Simulation summary

| crystal | space group | theory | result |
|---|---|---|---|
| C$_{32}$H$_{34}$N$_4$O$_6$ | No. 2 | r2SCAN + spin-orbit coupling | r2SCAN band gap with spin-orbit coupling 1.76 eV |
| LaRuP$_2$ (lanthanum ruthenium phosphide) | No. 11 | DFT-r2SCAN | Drude plasma energy ħΩ_p 2.53 eV; square root of the mean-square Fermi velocity 3.42 ×10⁵ m/s; product of electrical resistivity ρ and carrier mean free path λ 28.1 ×10⁻¹⁶ Ω m²; lowest plasma frequency ω$_p$ 1.68 eV; max. plasma freq. 3.23 eV; resistivity × MFP along the best axis 18.8 ×10⁻¹⁶ Ω m² |
| SrAlSb$_2$ (strontium aluminum antimonide) | No. 15 | DFT-HSE06 | calculated minimum direct energy gap 1.00 eV; calculated electronic band gap E$_g$ with SOC included 0.85 eV; calculated minimum direct band gap with spin-orbit coupling 0.93 eV |
| Rb3Hg2F7 | I4/mmm | r2SCAN + spin-orbit coupling | magnitude of the valence-band spin splitting 0.00 meV; valence-band spin-splitting coefficient α 0.00 eV Å; spin-splitting energy ΔE (CB) 0.00 meV; conduction-band spin-splitting constant α 0.00 eV Å |